1. Ba2AuAs [Fm-3m]: r2SCAN (remark: with spin-orbit coupling) energy above the lowest-energy combination of other phases 36 meV per atom
2. YGaC [Cmcm], (001) surface, slab: large: r2SCAN E$_{ads}$(H) from r2SCAN -0.79 eV
3. Mg$_3$Be$_8$Al$_6$Ge$_2$N$_{16}$ [P-3m1, #164]: HSE06 smallest HSE06 direct gap between the first and second conduction bands near the band edge (up to 5 eV) 0.25 eV
4. Tm$_2$TiO$_5$ [Pnma, #62]: r2SCAN crystallographic density D$_x$ 7.56 g/cm3, energy above the lowest-energy combination of other phases -11 meV per atom
5. CdMnTeO$_6$ [P312, #149]: r²SCAN+U (remark: the magnetic order is undecided) magnetization M 0.3 μB per atom
6. Rh$_2$ZnTe [P4/nmm, #129]: r2SCAN modulus of rigidity 24 GPa, elastic modulus (E) 61 GPa
7. La$_3$InTh$_2$N$_4$ [P6$_3$/mmc, #194], (0001)-oriented surface: r2SCAN surface formation energy 0.9 J m⁻²
8. PbFe$_7$(SO$_4$)$_8$(OH)$_7$·H$_2$O [P1, #1]: r²SCAN+U+rVV10 energy above the lowest-energy combination of other phases 22 meV per atom
9. NiHf$_3$S$_6$ [P2$_1$/m, #11]: r2SCAN mean atomic volume 20 Å³ per atom
10. hexagonal SmPd6Ge4 [P-6m2, #187]: r2SCAN crystallographic density D$_x$ 9.90 g/cm3, energy above the lowest-energy combination of other phases 0 meV per atom, electronic density of states at the Fermi level N(E$_F$) 0.44 per eV per atom
11. ZrWC$_2$ [P6$_3$/mmc, #194]: r2SCAN crystallographic density D$_x$ 10.89 g/cm3, energy above the lowest-energy combination of other phases 26 meV per atom, cohesive energy (E$_{coh}$) 7.78 eV/atom, electronic density of states at the Fermi level N(E$_F$) 0.03 per eV per atom
12. LiGdSn [P6$_3$mc, #186], (20-21)-oriented surface: r2SCAN surface formation energy 1.0 J m⁻²
13. Ra2Hf2Si3O12 [P213], no spin: r2SCAN mean atomic volume 15 Å³ per atom
14. kyanite (Al$_2$SiO$_5$): r2SCAN calculated band gap 6.7 eV [experimental value: band gap 9.4 eV (kyanite, 300 K, normal-incidence specular reflectance)]
15. RbPd2Te2 [I4/mmm]: r²SCAN+rVV10 formation energy -0.6 eV/atom
16. ZrRu$_2$B$_2$ [Fddd, #70]: r2SCAN formation energy -0.5 eV/atom
17. Al2Si2O7 [P21/c]: r2SCAN mean atomic volume 9 Å³ per atom
18. GdAg$_7$NbV$_7$O$_8$F$_{32}$ [P1, #1]: r²SCANh formation energy -2.7 eV/atom
19. Na$_2$ScSbTe$_4$ [P2/m, #10], neutral Sb vacancy defect: r²SCAN+rVV10 vacancy-induced change in total magnetic moment 0.00 μB
20. Mg$_3$NF$_3$ [Pm-3m, #221]: r2SCAN crystallographic density D$_x$ 3.24 g/cm3, energy above the lowest-energy combination of other phases -15 meV per atom, cohesive energy (E$_{coh}$) 4.61 eV/atom [experimental value: density 3.18 g/cm³ (cubic, X-ray density, powder X-ray diffraction)]
21. TiTa$_3$Pt$_8$ [Amm2, #38]: r2SCAN compression modulus 252 GPa
22. Mg$_4$Se$_3$S [Pm-3m, #221]: r²SCAN+rVV10 formation energy -1.5 eV/atom
23. ZrAl$_2$Si [Pmma, #51]: r2SCAN magnetization M 0.0 μB per atom
24. HfPo$_4$Te [Cmcm, #63]: r²SCAN+D4 formation energy -0.4 eV/atom
25. PbGeClF$_3$ [P2$_1$3, #198]: r²SCAN+rVV10 modulus of rigidity 13 GPa, elastic modulus (E) 33 GPa
26. Fe$_9$O$_{10}$ [P-1, #2]: r²SCAN+U formation energy -1.5 eV/atom
27. Fe$_3$Sb$_2$O$_{10}$ [P4$_2$/mnm, #136]: r²SCAN+U (remark: the magnetic order is undecided) magnetization M 0.3 μB per atom
28. Sb$_2$TeS$_2$ [R3m, #160]: r²SCAN+rVV10 mean atomic volume 27 Å³ per atom
29. Ac$_2$C$_2$N [C2/m, #12]: r²SCAN+rVV10, for its lowest face specific surface energy 0.77 J m⁻², electron work function 1.91 eV
30. W$_4$O$_{11}$Te$_2$ [I4/mmm, #139]: r2SCAN formation energy -1.9 eV/atom
31. In$_{12}$Ga$_{11}$Si$_2$P$_{23}$ [P3m1, #156]: r²SCANh mean atomic volume 23 Å³ per atom
32. antiferrodistortive europium titanate, (100)-oriented surface: learned potential, on a structure that it relaxed and DFT didn't E$_{ads}$ of OH (MLIP energy and geometry, no DFT relaxation) -1.02 eV